DD-PBE0 on HSE06 geometries gives a defect pair of a magnesium dopant on a hafnium site and a nitrogen dopant on an oxygen site in monoclinic HfO2 (charge +2, spin 1/2, on the O site with 3 Hf at a mean 2.08 Å, about C1 symmetry, nucleus: Hf with 6 O at 2.00 to 2.26 Å and 1 N at 2.61 Å, 2.61 Å from the atom with the most spin) (remark: the isotropic part lacks core polarization) an isotropic ¹⁷⁷Hf hyperfine coupling a of -13.0 MHz and an axial ¹⁷⁷Hf hyperfine coupling b (A∥ = a + 2b) of 2.69 MHz.